DFT results

Pb2MgO5 (Cmcm, No. 63) / hybrid DFT (HSE06) / calculated band gap 1.55 eV
Y4RuIn (F-43m) / DFT (r2SCAN) / magnetic moment 0.00 μB per atom
SrAg2GeS4 (I222, No. 23), (010)-oriented surface / the study of adsorption in HSE06+D4 (starting from r2SCAN's structures) / ΔE_ads(CO) at the HSE06-D4 level -0.39 eV
chalcopyrite MgSnAs2 (I-42d), pair: Mg Sn / PET-MAD, in a cluster expansion on structures that the potential relaxed and DFT didn't / order–disorder temperature TOD from a cluster expansion (CE) of ML-potential energies 1040 K / complete disordering temperature (MLIP-based cluster expansion) 1080 K / proportion of antisites at 1000 K predicted by a cluster expansion of machine learning interatomic potential energies 4.2 % / ordering energy ΔE_ord (CE trained on ML potential energies) 61 meV atom⁻¹